DFT results

Task: estimate the DFT-HSE06 result for a Ge dangling bond (backed by two Si and one Ge) near the interface of SiO2 on relaxed Si0.75Ge0.25(001) (0.9 Å into the Si0.75Ge0.25 from interface 1, total charge 0, reaction: Ge• + HCl → Ge-Cl + H) (remark: one path at one site in one model; the released atom ends up bonded, not free; an end point may not be fully relaxed; the path dips below its end; the products have a lower arrangement; not checked against measurements).
Answer: energy of the final state with respect to the neutral dangling bond plus free HCl 0.85 eV

Q: What does RPBE give for threefold-coordinated Si atom bonded to two Si and one O, close to the Al2O3/Si(001) interface (0.6 Å into the Si from interface 2, the lower (001) face of Si against Al2O3, total charge 0, reaction: Si• + HCl → Si-Cl + H) (remark: one path at one site in one model; the released atom ends up bonded, not free; an end point may not be fully relaxed; the path dips below its end; not checked against measurements)?
A: The energy of the final state with respect to the neutral dangling bond plus free HCl is 0.40 eV.

Task: estimate the LC-ωPBE result for threefold-coordinated Si atom bonded to two Si and one O, close to the HfO2/Si(001) interface (0.4 Å into the Si from interface 1, the upper (001) face of Si against HfO2, total charge 0, reaction: Si• + HCl → Si-Cl + H) (remark: one path at one site in one model; the released atom ends up bonded, not free; an end point may not be fully relaxed; the path dips below its end; the products have a lower arrangement; not checked against measurements).
Answer: energy of the final state with respect to the neutral dangling bond plus free HCl 0.42 eV

Q: What does DFT-r2SCAN give for a Ge dangling bond (backed by three Ge) near the interface of GeO2 on Ge(001) (1.5 Å into the Ge from interface 2, total charge 0, reaction: Ge• + HCl → Ge-Cl + H) (remark: one path at one site in one model; the released atom ends up bonded, not free; an end point may not be fully relaxed; not checked against measurements)?
A: The energy of the final state with respect to the neutral dangling bond plus free HCl is 1.10 eV.